HSE06 gives double perovskite HfLa2MgO6 a theoretical widest gap near the Fermi level of 6.193 eV and a theoretical gap between filled and empty levels of 6.193 eV.